First-principles data

With r2SCAN with spin-orbit coupling, we obtain for CdAl2GeAs4 (space group I-42m) an Eg (r2SCAN+SOC) of 1.32 eV.